PET-OMat-S+D3(BJ) (machine-learned potential) gives W2Mo2S7Se (Cm) (-1.2% biaxial strain in the (100) plane) an energy relative to the unstrained structure of 4.123 meV per atom and a mean in-plane stress (negative in compression) of -3.195 GPa.
DFT (PBE) gives zinc-blende aluminium phosphide (-1.2% (110) biaxial strain) an energy relative to the unstrained structure of 3.340 meV per atom and a mean in-plane stress (negative in compression) of -2.092 GPa.
PET-OMat-S (machine-learned potential) predicts that FeCo4Ni3 (P3m1) (+3.6% shear strain between [11-20] and [1-100]) has an energy relative to the unstrained structure of 3.618 meV per atom and a τ_shear of 2.880 GPa.
PW91 gives příbramite (CuSbSe2) (Pnma) (-2% biaxial strain in the (010) plane) an energy relative to the unstrained structure of 4.638 meV per atom and a mean in-plane stress (negative in compression) of -1.507 GPa.
GFN1-xTB (tight binding) gives a free-standing 2D crystal of molybdenum(IV) selenide (MoSe2) (biaxial in-plane strain ε = +1%) an energy relative to the unstrained structure of 1.913 meV per atom and a mean in-plane 2D stress (positive = tensile) of 0.923 N/m.
DFT (PBEsol) gives Ga2Al2SnO8 (C2/m) (+1% (100) biaxial strain) an energy relative to the unstrained structure of 2.195 meV per atom and a mean in-plane stress (negative in compression) of 3.129 GPa.
r2SCAN+rVV10 predicts that ordered W0.25Mo0.75Te2 (Pmm2) ((010) biaxial strain, ε_∥ = +2%, ε_⊥ = 0) has an energy relative to the unstrained structure of 9.907 meV per atom and a mean in-plane stress (negative in compression) of 2.998 GPa.
PBEsol+D3(BJ) gives In5GaAsP2Sb3 (Pm) (+3.6% shear strain between [010] and [001]) an energy relative to the unstrained structure of 2.472 meV per atom and a τ_shear of 0.772 GPa.
DFT-LDA predicts that a free-standing 2D crystal of germanium monoselenide (GeSe) (biaxial in-plane strain ε = +1.5%) has an energy relative to the unstrained structure of 3.814 meV per atom and a mean in-plane 2D stress (positive = tensile) of 1.034 N/m.
DFT (PBE) gives ordered Ge0.875Si0.125 (Amm2) ([001], [100] shear strain component = +6.75%) an energy relative to the unstrained structure of 17.89 meV per atom and a τ_shear of 3.696 GPa.
PBE+D3(BJ) predicts that rock-salt muriate of potash (-1.2% (001) biaxial strain) has an energy relative to the unstrained structure of 1.509 meV per atom and a mean in-plane stress (negative in compression) of -0.672 GPa.
PET-OMat-S (machine-learned potential) predicts that ordered W0.25Mo0.75N (C2/m) (-3% axial strain in the [010] direction) has an energy relative to the unstrained structure of 13.87 meV per atom and a uniaxial stress (+ tensile, − compressive) of -14.99 GPa.
r2SCAN meta-GGA gives wolframite-type magnesium tungsten oxide (+0.8% (100) biaxial strain) an energy relative to the unstrained structure of 1.011 meV per atom and a mean in-plane stress (negative in compression) of 2.133 GPa.
Stillinger-Weber (force field) gives zinc(II) sulfide (ZnS) (P63mc) (+3% (0001) biaxial strain) an energy relative to the unstrained structure of 10.50 meV per atom and a mean in-plane stress (negative in compression) of 3.054 GPa.
DFT (PBE) gives ordered AlP0.75As0.25 (Cm) (+1.2% (001) biaxial strain) an energy relative to the unstrained structure of 2.645 meV per atom and a mean in-plane stress (negative in compression) of 1.666 GPa.
CHGNet 0.3.0 (machine-learned potential) predicts that beta-K2Hg3Ge2S8 (+3% axial strain in the [100] direction) has an energy relative to the unstrained structure of 0.704 meV per atom and a uniaxial stress (+ tensile, − compressive) of 0.293 GPa.
DFT (PBEsol) predicts that Ni3AgAl4 (Cmmm) (+1.5% (001) biaxial strain) (remark: doubtful) has an energy relative to the unstrained structure of 3.413 meV per atom.
PET-OMAD-S (machine-learned potential) gives a free-standing 2D crystal of ordered W0.5Mo0.5S2 (biaxial in-plane strain ε = +2.25%) an energy relative to the unstrained structure of 15.20 meV per atom and a mean in-plane 2D stress (positive = tensile) of 3.620 N/m.
DFT (PBEsol) predicts that cristobalite-type BAsO4 (I-4) (-1.5% biaxial strain in the (110) plane) has an energy relative to the unstrained structure of 2.307 meV per atom and a mean in-plane stress (negative in compression) of -1.817 GPa.
SevenNet-0+D3(BJ) (machine-learned potential) predicts that Mg2ZnCl6 (C2/m) (+1% biaxial strain in the (100) plane) has an energy relative to the unstrained structure of 0.615 meV per atom and a mean in-plane stress (negative in compression) of 0.429 GPa.
PET-OMAD-S (machine-learned potential) gives ordered Sn0.2Ge0.8S0.2Se0.8 (C2/m) (+1% (001) biaxial strain) an energy relative to the unstrained structure of 1.358 meV per atom and a mean in-plane stress (negative in compression) of 0.986 GPa.
PET-MAD-S 1.6 (machine-learned potential) predicts that ordered Al0.5Ga1.5O3 (Cm) (+2% axial strain in the [001] direction) has an energy relative to the unstrained structure of 3.341 meV per atom and a uniaxial stress (+ tensile, − compressive) of 5.295 GPa.
CHGNet 0.3.0 (machine-learned potential) gives GeSi4 (R3m) (-2.25% uniaxial strain along [11-20], other dimensions held) an energy relative to the unstrained structure of 3.695 meV per atom and a uniaxial stress (+ tensile, − compressive) of -2.620 GPa.
DFT (PBE) predicts that Si2CN4 (Aea2) (+3.6% biaxial strain in the (001) plane) has an energy relative to the unstrained structure of 43.36 meV per atom and a mean in-plane stress (negative in compression) of 13.76 GPa.
DFT (PBE) predicts that Cd4Zn2S3Se3 (P3m1) (+0.75% (0001) biaxial strain) has an energy relative to the unstrained structure of 0.591 meV per atom and a mean in-plane stress (negative in compression) of 0.657 GPa.
DFT (PBEsol) predicts that ordered TiTa0.5Nb0.5Ru2 (P4/mmm) ((001) biaxial strain, ε_∥ = +2.4%, ε_⊥ = 0) (remark: doubtful) has an energy relative to the unstrained structure of 25.49 meV per atom.
MACE-MPA-0 (machine-learned potential) gives Hf4ZrC2N3 (Imm2) (-1% (001) biaxial strain) an energy relative to the unstrained structure of 4.495 meV per atom and a mean in-plane stress (negative in compression) of -6.055 GPa.
MACE-MPA-0 (machine-learned potential) predicts that GaAl7 (Cmmm) (-3% uniaxial strain along [010], other dimensions held) has an energy relative to the unstrained structure of 5.712 meV per atom and a uniaxial stress (+ tensile, − compressive) of -3.890 GPa.
PET-OMAD-S (machine-learned potential) predicts that Ba2LaNbO6 (C2/m) (-2% (001) biaxial strain) has an energy relative to the unstrained structure of 5.135 meV per atom and a mean in-plane stress (negative in compression) of -2.701 GPa.
MACE-MPA-0+D3(BJ) (machine-learned potential) predicts that titanium orthosilicate (TiSiO4) (Cmmm) (-0.75% axial strain in the [100] direction) has an energy relative to the unstrained structure of 0.700 meV per atom and a uniaxial stress (+ tensile, − compressive) of -3.300 GPa.
EAM (force field) predicts that ordered W0.875Mo0.125 (P-4m2) (+3% axial strain in the [110] direction) has an energy relative to the unstrained structure of 14.84 meV per atom and a uniaxial stress (+ tensile, − compressive) of 9.688 GPa.
PET-OMAD-S+D3(BJ) (machine-learned potential) gives BaSrZr2O6 (Fm-3m) (-2.4% biaxial strain in the (001) plane) an energy relative to the unstrained structure of 20.73 meV per atom and a mean in-plane stress (negative in compression) of -10.35 GPa.